First-principles data

r2SCAN run on orthorhombic CaCu2Si (Cmcm, orthorhombic) finished: permittivity at 633 nm (ε1) = -0.07, permittivity at 633 nm (ε2) = 8.6
r2SCAN run on LaFe3Si2 (P63/mmc) finished: permittivity at 633 nm (ε1) = -2.2, permittivity at 633 nm (ε2) = 17
r2SCAN run on rhombohedral Ti2Pt3Cu3 (R32, rhombohedral) finished: permittivity at 633 nm (ε1) = 8.3, permittivity at 633 nm (ε2) = 25
r2SCAN run on rhombohedral Ba2Pt6SiP (R-3m, rhombohedral) finished: permittivity at 633 nm (ε1) = 5.9, permittivity at 633 nm (ε2) = 16
r2SCAN run on Ti2RuPd (P4/mmm) finished: permittivity at 633 nm (ε1) = 5.2, permittivity at 633 nm (ε2) = 17
r2SCAN run on monoclinic Sc4SnO (C2/c, monoclinic) finished: permittivity at 633 nm (ε1) = 1.2, permittivity at 633 nm (ε2) = 15
r2SCAN run on tetragonal Pd6CuSn2 (P4_2/mnm, tetragonal) finished: permittivity at 633 nm (ε1) = -8.0, permittivity at 633 nm (ε2) = 13
r2SCAN run on rhombohedral La3Pt8Ag (R3m, rhombohedral) finished: permittivity at 633 nm (ε1) = 0.98, permittivity at 633 nm (ε2) = 21
r2SCAN run on tetragonal Ca2RhCu3Ge4 (P-4m2, tetragonal) finished: permittivity at 633 nm (ε1) = -11, permittivity at 633 nm (ε2) = 11
r2SCAN run on BaSrPt8B2 (P6/mmm) finished: permittivity at 633 nm (ε1) = 0.59, permittivity at 633 nm (ε2) = 20
r2SCAN run on monoclinic La2RhAgAu (P2_1/m, monoclinic) finished: permittivity at 633 nm (ε1) = -0.35, permittivity at 633 nm (ε2) = 16
r2SCAN run on rhombohedral YSc2ZrN4 (R3m, rhombohedral) finished: permittivity at 633 nm (ε1) = 1.7, permittivity at 633 nm (ε2) = 0.54